Simulation summary

Calculations on W(100) with one W atom 1.5 Å below the surface replaced by Hf with rev-vdW-DF2 yield a signed vertical distance of Hf above the clean slab's top atoms of -1.33 Å, an off-center displacement of Hf of 0.15 Å, a shortest Hf–W distance of 2.75 Å, a net charge on hafnium (Bader partitioning) of 1.09 e and a max. host atom displacement of 0.47 Å. With rev-vdW-DF2, we obtain for Hf_Pt in PtSi(011) (Si-terminated, site depth 4.0 Å) (lattice parameters b < a < c) a signed vertical distance of Hf above the clean slab's top atoms of -3.57 Å, an off-center displacement of Hf of 0.46 Å, a shortest Hf–Si distance of 2.59 Å, a shortest Hf–Pt distance of 2.79 Å, a net charge on hafnium (Bader partitioning) of 1.44 e and a max. host atom displacement of 0.33 Å. With rev-vdW-DF2, we obtain for Hf in place of one Ru atom 1.3 Å below the Al-terminated RuAl(100) surface a signed vertical distance of Hf above the clean slab's top atoms of -1.34 Å, an off-center displacement of Hf of 0.08 Å, a shortest Hf–Ru distance of 2.74 Å, a shortest Hf–Al distance of 2.75 Å, a net charge on hafnium (Bader partitioning) of 1.02 e and a max. host atom displacement of 0.28 Å. Calculations on Hf substituting for one Si atom at a depth of 0.5 Å in Si-terminated tetragonal MoSi2(112) with rev-vdW-DF2 yield a signed vertical distance of Hf above the clean slab's top atoms of -0.35 Å, an off-center displacement of Hf of 0.43 Å, a shortest Hf–Si distance of 2.56 Å, a shortest Hf–Mo distance of 2.77 Å, a net charge on hafnium (Bader partitioning) of 1.22 e and a max. host atom displacement of 0.53 Å.